Computed values

At the GGA-PBE level, Pt substituting for Ag in Ag2O in P42/nnm (under -0.8% of biaxial strain in the (001) plane, 1 in 16) (remark: doubtful: it relaxed to a cell whose proportions differ from the given one's by over 8%) shows a substitution energy of 0.9 eV. At the TPSS level, H substituting for O (next to 2 Ru) in Sr2TiRuO6 in P4/mmm (1 in 24) (remark: doubtful: it includes the strain energy of another functional's geometry) shows a substitution energy of 3.1 eV. At the LDA level, Ti-site Ta (site 2 of 3) in C₂SiTi in P3m1 (1 in 9) (remark: doubtful: it includes the strain energy of another functional's geometry) shows a substitution energy of 0.8 eV. At the GGA-PBEsol level, Nb-site vanadium in Hf₂N₆NbZr₃ in P3m1 (1 in 4) shows a substitution energy of 1.0 eV. At the vdW-DF-cx level, Ti-site Mo in N₃Ti₂Zr in P3̄m1 (1 in 8) (remark: doubtful: it includes the strain energy of another functional's geometry) shows a substitution energy of 3.0 eV. At the PET-OMAD-S (machine-learned potential) level, Ta-site Zr in Si₄TaW in C2/m (1 in 6) shows a substitution energy of 0.3 eV. At the SevenNet-0 (machine-learned potential) level, P substituting for Te in Pb2STe in R-3m (1 in 7) shows a substitution energy of 1.3 eV. At the SevenNet-l3i5 (machine-learned potential) level, C-site P (site 1 of 6) in C₆Si₅Sn in P3m1 (1 in 18) shows a substitution energy of 0.6 eV. According to rev-vdW-DF2, S-site Cl (site 3 of 3) in Hf₂S₃Se₃Zr in P3m1 (1 in 12) has a substitution energy of 0.0 eV. According to GGA-PBE, Zr-site Y (site 2 of 2) in HfO₈Zr₃ in Pmm2 (1 in 12) has a substitution energy of 2.2 eV. At the PET-OMat-S (machine-learned potential) level, Al-site Hg (next to 1 Al and 3 Te) in a sheet of Al₂SeTe (1 in 18) shows a substitution energy of 0.7 eV. According to GGA-PBEsol, O-site N (next to 1 Pd) in O₃PdSr₂ in Immm (1 in 15) has a substitution energy of 4.4 eV. At the BLYP level, Zn-site Ga (site 1 of 2) in HfO₆SnZn₂ in R3 (1 in 8) (remark: doubtful: it includes the strain energy of another functional's geometry) shows a substitution energy of 1.1 eV. At the GGA-PBE level, O-site As (next to 3 Cd and 1 Zn) in CdO₂Zn in R3m (1 in 14) shows a substitution energy of 4.3 eV. According to GGA-PBE, N-site O (site 1 of 4) in Al₃GaN₄ in Pm (1 in 16) has a substitution energy of -0.6 eV. At the LDA level, S substituting for Cl in Cs2ReCl6 in Fm-3m (1 in 24) (remark: doubtful: it includes the strain energy of another functional's geometry) shows a substitution energy of 1.5 eV. According to GGA-PBE, O substituting for N (next to 6 Y) in Y3AlN4 in R-3m (1 in 16) (remark: doubtful: it includes the strain energy of another functional's geometry) has a substitution energy of -2.8 eV. At the GGA-PBEsol level, P substituting for Si (site 2 of 3) in Sn3Ge4Si3 in Cm (1 in 9) (remark: doubtful: the k-mesh, or the interpolation on it, may be too coarse) shows a substitution energy of -0.1 eV. At the PBE+D3(BJ) level, S-site Cl in S₂W in P6₃/mmc (1 in 16) shows a substitution energy of 1.6 eV. At the PET-MAD-S 1.6 (machine-learned potential) level, Sn-site Sb in GeSi₂Sn in P6̄m2 (1 in 8) shows a substitution energy of 0.3 eV. According to optB88-vdW, O-site F in rutile GeO₂ in P4₂/mnm (1 in 16) (remark: doubtful: it includes the strain energy of another functional's geometry) has a substitution energy of 0.2 eV. According to r²SCAN, Si-site Ga in GeO₆Si₂ in C2 (1 in 8) (remark: doubtful: it includes the strain energy of another functional's geometry) has a substitution energy of 6.1 eV. At the SevenNet-l3i5 (machine-learned potential) level, N-site C in N₄Zr₃ in I4₁/amd (1 in 16) shows a substitution energy of 3.0 eV. At the vdW-DF-cx level, Ga-site Si (site 4 of 4) in Ga₄S₂SeTe in P3m1 (1 in 16) (remark: doubtful: it includes the strain energy of another functional's geometry) shows a substitution energy of 1.4 eV.